With HSE, we obtain for AuTa2Si (P4/mmm) a formation energy per atom of -0.19 eV/atom. With GGA-PBEsol, we obtain for ordered In0.5Ga0.25Al0.25Sb0.25As0.75 (P1) a formation energy per atom of -0.22 eV/atom. With RPA@r2SCAN, we obtain for RhAuS2 (R-3m) (remark: doubtful: it includes the strain energy of another functional's geometry) a formation energy per atom of -0.47 eV/atom. Calculations on SrGa6 (P4/mmm) with PET-MAD-S 1.6 (machine-learned potential) yield a formation energy per atom of -0.32 eV/atom. With DFT-LDA, we obtain for Mg2BiSbO6 (R-3) (remark: doubtful: it includes the strain energy of another functional's geometry) a formation energy per atom of -2.26 eV/atom. Calculations on Al3PdTi2 (R-3m) with GGA-PBEsol yield a formation energy per atom of -0.55 eV/atom. Calculations on ordered CsIn0.5Ga0.5Se2 (C2) with r²SCAN yield a formation energy per atom of -1.14 eV/atom. With HSE, we obtain for RuWN (P2/m) (remark: doubtful: it includes the strain energy of another functional's geometry) a formation energy per atom of 0.07 eV/atom. With HSE, we obtain for GaIn2Cu3Te6 (Cm) a formation energy per atom of -0.37 eV/atom. Calculations on In4PtPd3 (Pm) with PET-MAD-S 1.6 (machine-learned potential) yield a formation energy per atom of -0.58 eV/atom. Calculations on RbZn4P2Bi (R-3m) with SOGGA yield a formation energy per atom of -0.11 eV/atom. With GGA-PBEsol, we obtain for BaSr3In4N4 (I4mm) a formation energy per atom of -0.49 eV/atom. Calculations on WHfO4 (I4_1md) with r²SCAN yield a formation energy per atom of -2.75 eV/atom. Calculations on o-MAX AlMo2TiC2 with PET-OMAD-S (machine-learned potential) yield a formation energy per atom of -0.54 eV/atom. With mBEEF, we obtain for Pt2WS2Se4 (P3m1) (remark: doubtful: it includes the strain energy of another functional's geometry) a formation energy per atom of -0.29 eV/atom. Calculations on In3PAs2 (P6_3mc) with PET-MAD-S 1.6 (machine-learned potential) yield a formation energy per atom of -0.37 eV/atom.